Q: What does DFT (r2SCAN) give for a Ca dopant on a Mg site (CaMg) in InSc2Mg (Fm-3m) (1-in-8 replacement)?
A: The density of states within about 0.4 eV of the Fermi level is 0.812 states/eV per atom.

Q: What does DFT-PBEsol give for a neutral vacant Ru site (VRu) (8-fold site) in AlCuRu4Mo2 (R-3m) (supercell size: 32 atoms)?
A: The density of states within about 0.4 eV of the Fermi level is 0.463 states/eV per atom.

Task: estimate the DFT (LDA) result for a neutral vacant Sb site (VSb) (site 3 of 4) in AlIn4PSb4 (R3m) (supercell size: 30 atoms).
Answer: density of states within about 0.4 eV of the Fermi level 0.158 states/eV per atom

Q: What does DFT (r2SCAN) give for Hf5TiC5N (P2/m)?
A: The density of states within about 0.4 eV of the Fermi level is 0.152 states/eV per atom.